Q: What does PBE0-D3(BJ)//ωB97X-D3(BJ) give for gaseous SiMe3I (name: iodotrimethylsilane) (remark: not checked against measurements; the ion is at best metastable; a dipole-bound anion wouldn't show in this basis)?
A: The electron affinity (adiabatic, anion in loosely held pieces) is -0.12 eV.

Task: estimate the PBE0-D3(BJ)//ωB97X-D3(BJ) result for dissociative electron attachment to gas-phase CoH(CO)3 yielding Co(CO)3⁻ + H (remark: not checked against measurements; the double hybrid and the other functionals disagree).
Answer: thermochemical threshold Eth(0 K) 0.62 eV

Task: estimate the HSE06 on r2SCAN geometries result for an O atom (neighbours Zn at 1.90 Å (which has 4 O), In at 2.06 Å (5 O), In at 2.10 Å (5 O); H at 2.24 Å; 2.24 Å from the defect) at interstitial H (charge 0; as H on metal; nearest metals Zn at 2.2 Å, In at 2.5 Å, In at 2.6 Å, In at 2.9 Å and Zn at 3.0 Å) in amorphous In-Zn-O with In:Zn = 1:2 (remark: a learned potential made the glass; the structure isn't a minimum in HSE06; this form is never the stable one in HSE06).
Answer: s-channel spin population in the atom's projector augmented-wave sphere 0.007 electrons and p contribution to the atom's net spin in its projector augmented-wave (PAW) sphere 0.068 electrons

Q: What does r2SCAN+rVV10 give for an isolated slab with 6 metal-atom layers built from bulk P21/c Hf0.5Zr0.5O2 in the (100) orientation (clean slab, biaxial strain ε = -3%, Hf planes alternating with Zr planes) (remark: this method missed its lab check)?
A: The cation interlayer relaxation Δd_1,2 vs. bulk (counted from the surface inward, top and bottom averaged) is -1.5 %, the cation interlayer relaxation Δd_2,3 vs. bulk (counted from the surface inward, top and bottom averaged) is 0.4 % and the cation interlayer relaxation Δd_3,4 vs. bulk (counted from the surface inward, top and bottom averaged) is -0.2 %.

Q: What does scalar-relativistic MP2 give for an isolated pair of neutral H and Y atoms (lowest electronic state found, spin-unrestricted) (remark: unlike r2SCAN's)?
A: The difference between the numbers of majority- and minority-spin electrons at 0.05 Å is 2, the difference between the numbers of majority- and minority-spin electrons at 0.07 Å is 2, the difference between the numbers of majority- and minority-spin electrons at 0.1 Å is 2, the difference between the numbers of majority- and minority-spin electrons at 0.125 Å is 2, the difference between the numbers of majority- and minority-spin electrons at 0.15 Å is 2 and the difference between the numbers of majority- and minority-spin electrons at 0.2 Å is 2.

Q: What does r2SCAN+rVV10 give for an Au adatom on a free-standing 1H-MoS2 monolayer with a single top-side S vacancy, biaxially stretched by 4% (transition-state structure for through-plane migration across the sheet)?
A: The Δz from the sheet mid-plane (positive upward) is -2.16 Å, the Bader charge of Au is 0.14 e, the Hirshfeld atomic spin moment, Au is 0.01 Bohr magnetons, the net magnetic moment (spin) is 1 Bohr magnetons, the minimum Au–S separation is 2.27 Å and the minimum Au–Mo separation is 2.69 Å.

Task: estimate the r2SCAN on HSE06 geometries result for Al on Si's site next to interstitial O in diamond cubic Si [Fd-3m] (charge 0, spin 1/2, about Cs symmetry, nucleus: O with 1 Si at 1.61 Å and 1 Al at 1.69 Å, part of the defect, 2.86 Å from the atom with the most spin) (remark: this charge is never the stable one; probably depends on the cell's size; sensitive to the k-mesh; rough, as it's sensitive to the k-mesh; in a test radical the isotropic part was over 25% off the all-electron value).
Answer: isotropic ¹⁷O hyperfine constant A_iso -16.6 MHz and A_dip(¹⁷O) (A∥ = A_iso + 2A_dip) -2.84 MHz

Task: estimate the HSE06 result for wurtzite-structure GaN with 16.7% of its cation sites occupied by In (relaxed lattice parameters and positions (zero stress), one Ga40In8N48 SQS, no configurational averaging) (remark: the same calculation in r2SCAN+rVV10 missed its lab check).
Answer: optical dielectric constant normal to the c-axis 5.33 and ion-clamped dielectric constant parallel to c 5.48